{"compound": "V_O + F near the interface of m-HfO2(001) on amorphous SiO2", "system": "0.7 Å into the monoclinic HfO2 from interface 1", "method": "HSE06", "remark": "one site in one model; its rebonding leaves an atom further out short of a bond; not checked against measurements", "detachment energy of fluorine as a free atom, with the charge state staying at 0 [eV]": 6.22, "binding energy (positive if bound) relative to a free F atom (Fermi level at the CBM of monoclinic HfO2) [eV]": 7.34}
{"compound": "an O vacancy with added F near the interface of SiO2 on the polar faces of GaN", "system": "1.4 Å into the amorphous SiO2 from interface 2, the N face, (000-1), of GaN against SiO2", "method": "HISS", "remark": "one site in one model; includes a wider rearrangement of the stack; not checked against measurements", "binding energy relative to an isolated F atom (positive if bound) with the Fermi level at the valence band maximum of GaN [eV]": 2.46, "energy gain on capture of a neutral F atom from vacuum (Fermi level at the centre of the GaN gap, positive if exothermic) [eV]": 4.49}
{"compound": "V_O–F complex near the a-HfO2/a-Al2O3 interface", "system": "0.9 Å into the amorphous HfO2 from interface 1", "method": "HISS", "remark": "one site in one model; a nearby site is lower; a lower state of another sort isn't counted; not checked against measurements", "detachment energy of fluorine as a free atom, with the charge state staying at +1 [eV]": 7.43}
{"compound": "regular Si-Si bond with added F near the interface of SiO2 on Si0.75Ge0.25(001) strained to Si", "system": "1.6 Å into the Si0.75Ge0.25 from interface 1", "method": "HISS", "remark": "one site in one model; its depth differs with its charge; not checked against measurements", "detachment energy of fluorine as a free atom, with the charge state staying at 0 [eV]": 3.31, "F binding energy E_b (free-atom reference, positive if bound, E_F at the Si0.75Ge0.25 CBM) [eV]": 3.95}